[AM05] SrSO4 (I41/amd) (remark: doubtful: it includes the strain energy of another functional's geometry): ΔEf = -2.14 eV atom⁻¹ [measured: SrSO4 (Pnma): formation enthalpy = -1444.7 kJ/mol (298 K)]
[r2SCAN meta-GGA] Ag4Li4SeS3 (Cm): average electron effective mass = 0.28 m_0
[B1WC] SrLiNaSiO4 (I-4): theoretical lowest direct band-gap energy E_dir = 6.535 eV
[optB88-vdW] Ca2BaF6 (Immm) (remark: doubtful): hole effective mass (harmonic mean over directions) = 3.304 m_0
[DFT-LDA] SnScMg2 (P4/mmm) (remark: without LO-TO splitting): highest Γ-point phonon frequency = 277 1/cm
[GFN1-xTB (tight binding)] spinel Ti2MgO4, uniaxially strained by -1% along [001]: lowest Γ-point phonon frequency excluding acoustic modes (imaginary reported as negative) = 67.75 1/cm
[DFT-LDA] NbW3TiC5 (P3m1): net magnetic moment μ = 0.00 μ_B/atom
[r2SCAN meta-GGA] CuPd2Fe (P4/mmm), uniaxially strained by +1.5% along [001]: cell volume per atom = 13.5 Å^3/atom
[PET-OMat-S (machine-learned potential)] TaZr3C2N2 (P-6m2): VRH shear modulus G = 144.9 GPa, polycrystalline Young's modulus (Hill) = 361.7 GPa, C11 = 454.5 GPa, C12 = 135.7 GPa, C13 = 121.3 GPa, C33 = 487.3 GPa
[DFT (PBEsol)] GeNi3Si2 (P4mm): lowest Γ-point phonon frequency excluding acoustic modes (imaginary reported as negative) = 104.7 1/cm
[DFT (PBEsol)] Ir7Cu (Fm-3m): B0 = 356 GPa
[WC] Mg4AsSe2Cl (I4/mmm): hole effective mass (harmonic mean over directions) = 0.530 m_0
[r2SCAN meta-GGA] CoLi3O4 (Cmmm) (remark: not the ground state): lowest Γ-point phonon frequency excluding acoustic modes (imaginary reported as negative) = 190.8 1/cm
[MACE-MPA-0 (machine-learned potential)] GaZn3ScS6 (R3m) (remark: without LO-TO splitting): highest Γ-point phonon frequency = 385 1/cm
[HSE06 hybrid DFT] Zn3Cd3S2Te4 (P3m1): cell volume per atom = 28.9 Å^3/atom
[PET-OMAD-S (machine-learned potential)] L12 Cu3Al (Pm-3m), P = 3 GPa (remark: without LO-TO splitting): highest Γ-point phonon frequency = 305 1/cm
[optB88-vdW] PtCaP (I4_1md): ΔEf = -1.20 eV atom⁻¹
[DFT (PBEsol)] AlYScN3 (P-3m1): VRH shear modulus G = 122.9 GPa, polycrystalline Young's modulus (Hill) = 306.7 GPa, C11 = 371.9 GPa, C12 = 130.6 GPa, C13 = 97.91 GPa
[DFT-LDA] MoWSiN (Pmm2): electronic DOS in a window of about ±0.2 eV centered on the Fermi energy = 0.405 states/eV per atom, Fermi-surface average of vF = 3.756 10⁵ m/s
[MACE-MPA-0 (machine-learned potential)] TiCo3Ga4 (P4/mmm), on the lattice of MnCo3Ga4: lowest Γ-point phonon frequency excluding acoustic modes (imaginary reported as negative) = 91.97 1/cm
[PET-OMat-S (machine-learned potential)] Bi2Zr3 (R-3m), at the lattice parameters of Ti3Bi2: lowest Γ-point phonon frequency excluding acoustic modes (imaginary reported as negative) = 44.97 1/cm
[HSE06 hybrid DFT] Ti6C (Cmmm): theoretical band gap = 0.00 eV
[DFT (PBEsol)] Na5H4F (C2/m): ΔEf = -0.71 eV atom⁻¹
[r2SCAN meta-GGA] CuInSrS3 (Cmcm): elastic Debye temperature θD = 248.0 K